{"formula": "SrIrBN", "sg": "P4/nmm", "xc": "r²SCAN", "electric field gradient Vzz at Ir [×10²¹ V/m²]": 14.9, "(Vxx − Vyy)/Vzz at the Ir site": 0.00}
{"formula": "Ag5Os2Cl12", "sg": "P-1", "xc": "r2SCAN+rVV10", "electric field gradient Vzz at Os [×10²¹ V/m²]": 78.3, "(Vxx − Vyy)/Vzz at the Os site": 0.10, "Os quadrupolar coupling constant CQ (absolute value) [MHz]": 1628, "highest Os NQR frequency [MHz]": 815}
{"formula": "LaAu2Al5", "sg": "Immm", "xc": "r²SCAN", "electric field gradient Vzz at Au [×10²¹ V/m²]": -1.20, "(Vxx − Vyy)/Vzz at the Au site": 0.44}
{"formula": "MoPt5Zn4", "sg": "P4/mmm", "xc": "r²SCAN", "electric field gradient Vzz at Mo [×10²¹ V/m²]": 1.39, "Mo quadrupolar coupling constant CQ (absolute value) [MHz]": 0.739, "highest Mo NQR frequency [MHz]": 0.222}
{"formula": "CaMg2Ir", "sg": "Pnma", "xc": "r²SCAN", "electric field gradient Vzz at Ir [×10²¹ V/m²]": 10.4, "(Vxx − Vyy)/Vzz at the Ir site": 0.33, "Ir quadrupolar coupling constant CQ (absolute value) [MHz]": 205, "highest Ir NQR frequency [MHz]": 105}
{"formula": "CaAuScTe3", "sg": "Cmcm", "xc": "r2SCAN+rVV10", "electric field gradient Vzz at Au [×10²¹ V/m²]": 8.48, "(Vxx − Vyy)/Vzz at the Au site": 0.47}
{"formula": "Rb2HgPaCl6", "sg": "R3", "xc": "r2SCAN+rVV10", "electric field gradient Vzz at Hg [×10²¹ V/m²]": 1.95, "(Vxx − Vyy)/Vzz at the Hg site": 0.00, "Hg quadrupolar coupling constant CQ (absolute value) [MHz]": 18.3, "highest Hg NQR frequency [MHz]": 9.14}
{"formula": "Pd2AgAu", "sg": "R3m", "xc": "r²SCAN", "electric field gradient Vzz at Au [×10²¹ V/m²]": 4.95, "(Vxx − Vyy)/Vzz at the Au site": 0.00, "Au quadrupolar coupling constant CQ (absolute value) [MHz]": 65.5, "highest Au NQR frequency [MHz]": 32.7}
{"formula": "BaIr2Ge2", "sg": "I4/mmm", "xc": "r²SCAN", "electric field gradient Vzz at Ir [×10²¹ V/m²]": 10.6, "(Vxx − Vyy)/Vzz at the Ir site": 0.00}
{"formula": "YIr2O6", "sg": "P-31m", "xc": "r²SCAN", "electric field gradient Vzz at Ir [×10²¹ V/m²]": 5.53, "(Vxx − Vyy)/Vzz at the Ir site": 0.00, "Ir quadrupolar coupling constant CQ (absolute value) [MHz]": 109, "highest Ir NQR frequency [MHz]": 54.5}
{"formula": "La2Pt2Si", "sg": "Immm", "xc": "r²SCAN", "electric field gradient Vzz at Pt [×10²¹ V/m²]": 41.5, "(Vxx − Vyy)/Vzz at the Pt site": 0.26}
{"formula": "Sc5PtAl4", "sg": "P4/mmm", "xc": "r²SCAN", "electric field gradient Vzz at Pt [×10²¹ V/m²]": -12.6, "(Vxx − Vyy)/Vzz at the Pt site": 0.00}